{"compound": "SeS2 (selenium disulphide)", "space_group": "C2, monoclinic", "system": "P1 configuration, 33% heteroatomic pairs", "method": "DFT-LDA", "average volume per atom [Å^3/atom]": 21.5}